DFT results

formula; space group; case; theory; ionization energy [eV]
Ba2O5RbTa(100) surface; Immm, no. 71; 4.0 Å thick layer; r2SCAN meta-GGA; 3.7
Ba2GeO2Te2(010) surface; P21/m, no. 11; 12.8 Å thick layer; HSE03; 5.4